Computed values

compound; symmetry; method; result
HfPd6Zn5; Cmmm; r2SCAN; "unscreened free-carrier plasma energy ħω_p 4.67 eV; minimum unscreened plasma energy over polarizations 2.89 eV; lowest-energy plasmon 11.67 eV; solar-weighted absorptance of an optically thick sample 41 %; T_lum (film thickness 10 nm) 24 %; hyperbolic bandwidth 0.00 eV"
Nb2PtAu; Cmmm; r2SCAN; "unscreened free-carrier plasma energy ħω_p 6.00 eV; minimum unscreened plasma energy over polarizations 5.46 eV; lowest-energy plasmon 13.39 eV; plasmonic figure of merit −ε′/ε″ at 633 nm 0.44; solar-weighted absorptance of an optically thick sample 35 %; T_lum (film thickness 10 nm) 22 %"
Ta2Pd; P4/nmm; r2SCAN; "unscreened free-carrier plasma energy ħω_p 5.15 eV; minimum unscreened plasma energy over polarizations 3.98 eV; lowest-energy plasmon 20.57 eV; solar-weighted absorptance of an optically thick sample 41 %; T_lum (film thickness 10 nm) 18 %; hyperbolic bandwidth 0.00 eV"
Ca2Au4ZnGe3; P-4m2; r2SCAN; "unscreened free-carrier plasma energy ħω_p 5.23 eV; minimum unscreened plasma energy over polarizations 5.03 eV; lowest-energy plasmon 12.79 eV; plasmonic figure of merit −ε′/ε″ at 633 nm 0.17; solar-weighted absorptance of an optically thick sample 37 %; T_lum (film thickness 10 nm) 31 %"
NiPt3; Imm2; r2SCAN; "unscreened free-carrier plasma energy ħω_p 6.03 eV; minimum unscreened plasma energy over polarizations 5.01 eV; plasmonic figure of merit −ε′/ε″ at 633 nm 0.73; solar-weighted absorptance of an optically thick sample 27 %; T_lum (film thickness 10 nm) 20 %; hyperbolic bandwidth 0.00 eV"
LaNiCN; P4/nmm; r2SCAN; "unscreened free-carrier plasma energy ħω_p 3.71 eV; minimum unscreened plasma energy over polarizations 1.81 eV; lowest-energy plasmon 13.70 eV; solar-weighted absorptance of an optically thick sample 55 %; T_lum (film thickness 10 nm) 48 %; hyperbolic bandwidth 0.00 eV"
Ba4IrSe; C2/m; r²SCAN+rVV10; "unscreened free-carrier plasma energy ħω_p 1.66 eV; minimum unscreened plasma energy over polarizations 1.16 eV; lowest-energy plasmon 7.70 eV; solar-weighted absorptance of an optically thick sample 68 %; T_lum (film thickness 10 nm) 62 %; hyperbolic bandwidth 0.00 eV"
Nd2MgGe2; P4/mbm; r2SCAN; "unscreened free-carrier plasma energy ħω_p 2.50 eV; minimum unscreened plasma energy over polarizations 2.23 eV; lowest-energy plasmon 14.11 eV; solar-weighted absorptance of an optically thick sample 53 %; T_lum (film thickness 10 nm) 23 %; hyperbolic bandwidth 0.00 eV"
Zr2Ti2GaC3; P6_3/mmc; r2SCAN; "unscreened free-carrier plasma energy ħω_p 3.20 eV; minimum unscreened plasma energy over polarizations 1.62 eV; lowest-energy plasmon 16.25 eV; solar-weighted absorptance of an optically thick sample 49 %; T_lum (film thickness 10 nm) 29 %; hyperbolic bandwidth 0.00 eV"
SrHfBi2; R-3m; r²SCAN+rVV10; "unscreened free-carrier plasma energy ħω_p 2.28 eV; minimum unscreened plasma energy over polarizations 1.86 eV; lowest-energy plasmon 12.07 eV; solar-weighted absorptance of an optically thick sample 56 %; T_lum (film thickness 10 nm) 44 %; hyperbolic bandwidth 0.00 eV"
Sr2Pd6SnB; R-3m; r2SCAN; "unscreened free-carrier plasma energy ħω_p 3.46 eV; minimum unscreened plasma energy over polarizations 3.21 eV; lowest-energy plasmon 10.83 eV; plasmonic figure of merit −ε′/ε″ at 633 nm 0.00; solar-weighted absorptance of an optically thick sample 43 %; T_lum (film thickness 10 nm) 30 %"
Ce2Ir3Be; R-3m; r2SCAN; "unscreened free-carrier plasma energy ħω_p 2.62 eV; minimum unscreened plasma energy over polarizations 2.22 eV; lowest-energy plasmon 14.63 eV; solar-weighted absorptance of an optically thick sample 39 %; T_lum (film thickness 10 nm) 15 %; hyperbolic bandwidth 0.00 eV"